Computed values

Pt2LuB (P6222)
functional: r²SCAN
density: 15.17 g/cm³
energy above competing phases: -77 meV/atom
cohesive energy: 6.55 eV/atom
states at Fermi level: 0.19 per eV per atom

PbSc3C (Pm-3m)
functional: r²SCAN
density: 6.24 g/cm³
energy above competing phases: -47 meV/atom
states at Fermi level: 0.52 per eV per atom

InMg3 (Fm-3m)
functional: PBE
density: 3.40 g/cm³
energy above competing phases: 47 meV/atom
cohesive energy: 1.74 eV/atom
states at Fermi level: 0.40 per eV per atom

CaBa5C12O12N12 (P-1)
functional: r2SCAN+rVV10
density: 3.80 g/cm³
energy above competing phases: 5 meV/atom
cohesive energy: 6.12 eV/atom

AcRuH3 (Pm-3m)
functional: PBEsol
density: 9.73 g/cm³
states at Fermi level: 0.32 per eV per atom

Ti2CSb (P63/mmc)
functional: PBEsol
density: 6.55 g/cm³
states at Fermi level: 0.64 per eV per atom

Be2CaGe2 (I4/mmm)
functional: r²SCAN
density: 4.22 g/cm³
energy above competing phases: 45 meV/atom
cohesive energy: 3.78 eV/atom
states at Fermi level: 0.20 per eV per atom
measured: Be2CaGe2 (Be2CaGe2 type, P4/nmm): density 4.21 g/cm³ (X-ray diffraction)

thorium brannerite (Ti2ThO6)
functional: r²SCAN
density: 6.07 g/cm³
energy above competing phases: 0 meV/atom
cohesive energy: 7.21 eV/atom
measured: density 6.08 g/cm³ (β, brannerite, single crystal, from lattice constants, X-ray)

Be2Ni3Si4 (I4/mmm)
functional: r²SCAN
density: 4.64 g/cm³
cohesive energy: 4.70 eV/atom
states at Fermi level: 0.325 per eV per atom

TaSnO3F (Pna21)
functional: r²SCAN
density: 7.12 g/cm³
energy above competing phases: 6 meV/atom
cohesive energy: 6.05 eV/atom

LiBaSn3 (I4mm)
functional: r²SCAN
density: 5.76 g/cm³
energy above competing phases: 27 meV/atom
cohesive energy: 3.20 eV/atom
states at Fermi level: 0.23 per eV per atom

IrRaSb (P213)
functional: PBEsol
density: 10.14 g/cm³
states at Fermi level: 0.25 per eV per atom

Pd2LaH7 (P4/mmm)
functional: PBE
density: 5.94 g/cm³
energy above competing phases: 122 meV/atom
cohesive energy: 2.92 eV/atom
states at Fermi level: 0.20 per eV per atom

PaSb2 (P4/nmm)
functional: r²SCAN
density: 9.51 g/cm³
energy above competing phases: -119 meV/atom
cohesive energy: 4.45 eV/atom
states at Fermi level: 0.86 per eV per atom

TlF (I41/amd)
functional: rev-vdW-DF2
density: 8.02 g/cm³
energy above competing phases: 11 meV/atom
measured: TlF (orthorhombic, Pbcm): density 8.36 g/cm³

CaBa2TeO6 (Fm-3m)
functional: r2SCAN+rVV10
density: 6.08 g/cm³
energy above competing phases: -99 meV/atom
cohesive energy: 5.34 eV/atom
measured: density 6.04 g/cm³ (perovskite-type, X-ray density)